{"compound": "reaction MoFCl5(g) → MoCl5(g) + F(g)", "method": "PBE0-D3(BJ)//ωB97X-D3(BJ)", "remark": "not checked against measurements", "bond dissociation energy at 0 K [eV]": 2.71}